DFT results

## Ba₂CuO₂I in Pmmn, gap: HSE06, wavelength: 589, thickness: 500
r2SCAN+rVV10 with independent particles and HSE06's gap, at long wavelengths results
zero-frequency IPA refractive index n(0): 1.88
zero-frequency birefringence at the independent-particle level: 0.057

## KZnP in P6₃/mmc, gap: HSE06, wavelength: 589, thickness: 500
r2SCAN with independent particles and HSE06's gap, at long wavelengths results
zero-frequency IPA refractive index n(0): 2.60
zero-frequency birefringence at the independent-particle level: 0.635